1. In(TeO₃)Cl in P2₁/c, holes: HSE06+SOC Seebeck coefficient at 300 K (doping 1e+18 per cm³) 687 μV/K, Seebeck coefficient at 300 K (doping 1e+19 per cm³) 489 μV/K, Seebeck coefficient at 300 K (doping 1e+20 per cm³) 293 μV/K, Seebeck coefficient at 300 K (doping 1e+21 per cm³) 109 μV/K